Simulation summary

[GGA-PBEsol] AgCu2SiS4 (I-42m): lowest zone-center optical phonon frequency (negative if imaginary) = 57.14 1/cm, ρph(300 K) in the ab plane = 72.37 uOhm cm, phonon-limited resistivity along the c axis at room temperature = 93.94 uOhm cm, electron-phonon coupling strength λ = 0.427, electron mean free path at room temperature = 3.143 nm
[r²SCAN] HfTi2MoN4 (P3m1): E_f = -1.40 eV atom⁻¹
[PET-MAD-S 1.6+D3(BJ) (machine-learned potential)] ordered In0.6Al0.4As (Imm2): Hill-averaged shear modulus GH = 30.46 GPa, E_Hill = 78.69 GPa, isotropic Poisson ratio (VRH) = 0.292, theoretical Vickers hardness (Hv, empirical model) = 4.600 GPa, aggregate compressional wave velocity VP = 4.551 km/s, speed of sound (shear waves, polycrystal) = 2.468 km/s
[LDA] Hg3PbS4 (P-43m): electron effective mass = 0.45 m_e